Within hybrid DFT (HSE06), Al2PAs (P1) is found to have an enthalpy of formation of -0.68 eV per atom. WMo3S2Se4Te2 (P3m1) was studied in GAM (remark: doubtful: it includes the strain energy of another functional's geometry), where its enthalpy of formation equals -0.15 eV per atom.